Simulation summary

When the OH⁻ + CH3CO fragmentation channel in DEA to gaseous AcOH (parent molecule: acetic acid) is calculated with PBE0-D3(BJ)//ωB97X-D3(BJ) (remark: not checked against measurements), the thermochemical threshold at 0 K is 3.03 eV. When an anatase-type TiO2–HfO2 superlattice with (001) stacking (alternating 1 and 1 cation planes, zero stress, space group C2) is calculated with GGA-PBEsol (remark: not checked against measurements), the lowest optical phonon frequency at q = 0 (12-atom cell, no non-analytic correction) is 93 cm-1 and the maximum optical phonon frequency at Γ (12-atom cell, LO–TO splitting neglected) is 848 cm-1. We ran HSE06 on r2SCAN geometries on the undissociated screw dislocation in boron arsenide (#216) (Burgers vector 1/2⟨110⟩, line along ⟨110⟩, core structure: glide set, reconstructed with a double period, dipole array with cores 17 Å apart) (remark: not checked against measurements) and found that its total dislocation energy per unit length, core plus elastic is 1.496 eV/Å. When atomic O adsorbed on bare diamond(100), with symmetric dimers (2×1) (adsorbate loading of 0.99 per nm²) is calculated with RPBE-D3//r2SCAN+rVV10 (remark: the same calculation in r2SCAN+rVV10 missed its lab check), the adsorption energy E_ads (negative = exothermic) is -5.00 eV and the E_ads (vs. ½ O2) is -2.10 eV. When HfCp2Cl2 adsorbed on bare RuO2(110) (not dissociated, surface concentration 0.85E14 cm-2) is calculated with vdW-DF2 (remark: at best metastable, as a reacted form is lower in r2SCAN+rVV10), the d_min(Cl_ads-Ru_surf) is 2.67 angstrom. We ran HSE on an aluminum atom occupying a silicon lattice site (Al_Si) in sinoite (disilicon dinitride oxide) (charge 0, spin 1/2, about C1 symmetry, nucleus: N with 2 Si at 1.68 to 1.70 Å and 1 Al at 1.81 Å, 2.89 Å from the atom with the most spin) and found that its isotropic hyperfine parameter A_iso of ¹⁴N is 5.91 MHz, its axial part b of the ¹⁴N hyperfine interaction (A∥ = a_iso + 2b) is 2.96 MHz, its ¹⁴N nuclear quadrupole coupling constant is -1.37 MHz, its η_EFG is 0.81, its ∫(ρ↑ − ρ↓) dV over the atom's Voronoi cell is 0.055 electrons and its net s-electron spin within the atom's projector augmented-wave sphere is 0.003 electrons. We ran r2SCAN+rVV10 on Hf(MeCp)2Me(OMe) adsorbed on bare Cu2O(111) (not dissociated, surface concentration 0.81E14 cm-2) (remark: at best metastable, as a reacted form is lower in r2SCAN+rVV10) and found that its net Bader charge of the adsorbate is 0.09 e and its vacuum energy level shift on adsorption is -1.01 eV. When a wurtzite-type AlN(0001) capacitor with Ti-terminated TiN(111) electrodes at zero bias (film: 10 cation layers, single domain, electrodes: cubic (B1) TiN strained to film, interfaces: abrupt) is calculated with RPBE on r2SCAN+rVV10 geometries (remark: the same calculation in HSE06 missed its lab check; sensitive to spin), the n-type Schottky barrier with polarisation pointing away from the interface is 1.83 eV, the n-type Schottky barrier with polarisation pointing towards the interface is 2.20 eV, the hole Schottky barrier height with polarization pointing away from the interface is 2.52 eV and the φBp at the interface where P points from the film into the electrode is 2.15 eV. We ran optB88-vdW//rev-vdW-DF2 on the TiF4* + AlI3* → AlFI3* + TiF3* step on the (110) surface of Al3Ti with Al termination (remark: the same calculation in rev-vdW-DF2 missed its lab check; only an estimate, as no saddle converged; further bonds break past the saddle) and found that its activation barrier from reactants adsorbed at infinite separation is 2.33 eV. When an O atom (neighbours Zn at 1.84 Å (which has 3 O), Zn at 2.01 Å (4 O), Zn at 2.08 Å (4 O), Zn at 2.35 Å (5 O); 3.54 Å from the defect) at an O vacancy (charge +2; the missing O was bonded to 1 In and 3 Zn; nearest metals In at 2.1 Å, Zn at 2.3 Å, Zn at 2.7 Å, Zn at 3.1 Å and Zn at 3.2 Å) in a-In-Zn-O (cation ratio In:Zn = 1:3) is calculated with HSE06 ΔSCF on r2SCAN geometries (remark: not checked against measurements; a learned potential made the glass; without the cell's charged background, about 0.2 eV higher per unit of positive charge), the ΔBE(O 1s) relative to the O mean in the defect-free film is 0.12 eV. When the gas-phase reaction N(CH3)3 → CH3N(CH2)CH3 + H is calculated with a collision-limit estimate on ωB97M(2)//PBE0-D3(BJ) with Lindemann falloff (remark: not checked against measurements), the lg(k_upper / s⁻¹) at 300 °C, 100 Pa of N2 is -17.6. When the initial uptake of dichlorobis(cyclopentadienyl)hafnium with no inhibitor on clean Cu(111) vs. hydroxylated m-ZrO2(-111) with 4.5 bridging OH/nm² (precursor partial pressure 10 Pa) is calculated with transition-state theory on r2SCAN+rVV10 (no better than guessing on published processes) (remark: this method missed its lab check on sticking probabilities; first steps on ideal surfaces, not a film's selectivity; the limits are for a further step that takes 1 s or no time; this approach missed its lab check on selectivity; uptake on Cu(111) may be too high), the lower estimate of log10 of the relative uptake rate, Cu(111) vs. ZrO2, at T = 150 °C is -3.1, the lower estimate of log10 of the relative uptake rate, Cu(111) vs. ZrO2, at T = 250 °C is -4.5, the lower estimate of log10 of the relative uptake rate, Cu(111) vs. ZrO2, at T = 350 °C is -5.3, the upper limit of log10 of the uptake rate on Cu(111) over that on ZrO2 at 150 °C is 0.0, the upper limit of log10 of the uptake rate on Cu(111) over that on ZrO2 at 250 °C is 0.8 and the upper limit of log10 of the uptake rate on Cu(111) over that on ZrO2 at 350 °C is 2.3. When a gold atom occupying a gallium lattice site (Au_Ga) in monoclinic gallium oxide (lowest-energy structure taken separately for each charge) is calculated with HSE (remark: not checked against measurements), the E(+/0) - E_VBM is 1.98 eV, the linear pressure coefficient of ε(+1/0) − E_VBM is 17 meV/GPa and the ∂(E_CBM − ε(+1/0))/∂P is 30 meV/GPa. We ran r2SCAN+SOC on CsCl-type LaZn (#221) (r²SCAN geometry) (remark: the lattice has imaginary phonons at 295 K in one or more functionals) and found that its ρ₀λ figure of merit in the constant-mean-free-path approximation is 12.3 ×10⁻¹⁶ Ω m². When the fluorine-tin pair (F_i–Sn_Ga) in IGZO (#10) (ordered cation sublattice, most stable configuration taken separately for each charge state) is calculated with r²SCAN (remark: not checked against measurements), the P_min (q = 0), lowest principal value of the elastic dipole tensor Pij (P > 0 for expansion) is 13.0 eV, the P2 (q = 0), elastic dipole tensor eigenvalue with P1 ≤ P2 ≤ P3 (positive for expansion) is 17.1 eV and the maximum eigenvalue of the elastic dipole tensor Pij for q = 0 (positive = expansive) is 18.1 eV. When an adlayer of Cp on Ni/Si-terminated NiSi(010) (axes b < a < c) (1.73 nm² cell) is calculated with rev-vdW-DF2 (remark: not checked against measurements), the average formation energy per adsorbate with respect to CH4 and H2 gases, 0.6 adsorbates/nm² is 4.12 eV, the average formation energy per adsorbate with respect to CH4 and H2 gases, 1.2 adsorbates/nm² is 4.24 eV, the average formation energy per adsorbate with respect to CH4 and H2 gases, 1.7 adsorbates/nm² is 4.30 eV, the average formation energy per adsorbate with respect to CH4 and H2 gases, 2.3 adsorbates/nm² is 4.45 eV, the average formation energy per adsorbate with respect to CH4 and H2 gases, 2.9 adsorbates/nm² is 4.69 eV and the average formation energy per adsorbate with respect to CH4 and H2 gases, 3.5 adsorbates/nm² is 4.94 eV.